Calculated properties

r2SCAN+rVV10 gives C2H6O6P2Pu (P21/c) a calculated band gap of 1.39 eV.
r²SCAN predicts that TaCrGe (P-62m) has a nearest neighbours (Cr–Ge) of 2.46 Å and a nearest neighbours (Ta–Ge) of 2.70 Å.
r²SCAN gives Y3PtN (Cmcm) a magnetisation of 0.045 T and a spin polarisation at Fermi level of 41 %.
r2SCAN+rVV10 gives PdVTe4 (Cm) a volume of 25.7 Å³ per atom.